Within PBE, B2 rubidium bromide (+0.75% uniaxial strain along [110]) is found to have an electron band mass of 0.33 m_e.
Within PW91, Sn2HfTiO6 (Amm2) is found to have an electron band mass of 1.09 m_e.
α-plumbous oxide (P4/nmm) was studied in LDA, where its electron band mass equals 0.31 m_e.
Ca1 Cd1 F4 (R3̄m) (+2.25% biaxial strain in the (10-10) plane, other dimensions held) was studied in PBE, where its electron band mass equals 0.57 m_e.
marcasite-type iron diphosphide (Pnnm) was studied in PBE (remark: doubtful), where its electron band mass equals 1.26 m_e.
Within WC, o-hafnium(IV) oxide (Pca2₁) (+2.4% biaxial strain in the (010) plane) (remark: doubtful) is found to have an electron band mass of 1.32 m_e.
Within PBEsol, Hf1 K1 La1 O6 Ti1 (F4̄3m) (at 8 GPa) is found to have an electron band mass of 0.57 m_e.
O6 Si2 Sn1 (C2) was studied in SCAN, where its electron band mass equals 0.57 m_e.
Within PBEsol, Na3As-type trisodium antimonide (+1.5% biaxial strain in the (0001) plane) is found to have an electron band mass of 0.06 m_e.
Lu1 O8 Ta2 Y1 (P2) was studied in PBEsol, where its electron band mass equals 2.00 m_e.
Within LDA, Ge5 N8 Si1 (Pm) (+1.5% biaxial strain in the (010) plane) is found to have an electron band mass of 0.30 m_e.
Cs2 La1 Te6 Y1 Zn2 (C2/m) (+2% uniaxial strain along [001], other dimensions held) was studied in PBE, where its electron band mass equals 0.35 m_e.